Calculated properties

Ag3PtMg2O6, (010) slab, t_film ≈ 14 Å, surface ∥ parent {11-20}_hex, Ca replacing the outermost Mg by r2SCAN → work function 3.7 eV
RhIn2, (10-10) film, about 13 Å thick, with Al for the outermost In by PBEsol → work function 4.4 eV
V4In2CN (P-3m1), (10-10) surface, 7.8 Å film by PBEsol → work function 3.8 eV
MnP-type RhGe(001) surface, 12.9 Å thick layer by r2SCAN → work function 4.6 eV
GaRhY(010) surface (Pnma), 4.3 Å thick layer by SG4 → work function 3.5 eV
Ag2Zr(100) surface (I4/mmm), 3.5 Å thick layer by r²SCAN+SOC → work function 4.0 eV
In2Au5Sb2(11-20) surface (P-3m1), 8.2 Å thick layer by HISS (remark: doubtful: the cells may differ in a second way, such as a distortion that only some of them made, so their differences needn't come from the stated change) → work function 4.4 eV
PdY2Ge(010) surface (Amm2), 7.7 Å thick layer by r2SCAN → work function 3.4 eV
In2Ga4Te3S3, Sb substituting for Te (next to 1 Ga and 2 In) in a sheet, 11.1% Sb by HSE06 (remark: doubtful) → work function 5.0 eV
W8Nb, (100) slab, thickness of about 10 Å, with substitution of the outermost W by Mo by HSE06 → work function 3.8 eV
Ni3Pt4W2, (100) slab, roughly 8 angstroms thick, using the ordered phase's crystallographic axes, outermost nickel atoms replaced by copper by r2SCAN → work function 4.2 eV
MoZrN2(010) surface (Pnma), 4.5 Å thick layer by HSE06 → work function 3.8 eV
Ca2Ag6Zn (P-3m1), (0001) surface, 12.1 Å film by MGGAC → work function 4.1 eV
WNbTa2C2(11-20) surface (P3m1), 6.2 Å thick layer by vdW-DF3-opt2 → work function 4.0 eV
MoTi4(100) surface (I4/m), 3.6 Å thick layer by MS1 → work function 3.6 eV
Zn2AgSc4Mg(11-20) surface (R-3m), 9.6 Å thick layer by HSEsol → work function 3.9 eV
FeNbP(010) surface (Pnma), 3.6 Å thick layer by PBEsol+SOC → work function 4.4 eV
CoFe3Mn(110) surface (Imm2), 6.0 Å thick layer by r2SCAN (remark: doubtful) → work function 5.0 eV
WNb(111) surface (Fd-3m), 11.1 Å thick layer by PBEsol → work function 3.6 eV
AuSn2Sb (R3m), (11-20) surface, 6.2 Å film by r2SCAN → work function 4.4 eV
In3Au3Sb(11-20) surface (R-3), 8.3 Å thick layer by HSEsol → work function 4.3 eV
Co2IrW, (010) slab, ~9 Å thick ({10-10} of the parent hexagonal lattice) by SOGGA → work function 5.1 eV
V2MoPd, (110) film, about 11 Å thick, with Ni for the outermost Pd by r2SCAN → work function 4.5 eV
NiTi (Pnma), (010) surface, 8.1 Å film by r2SCAN → work function 4.4 eV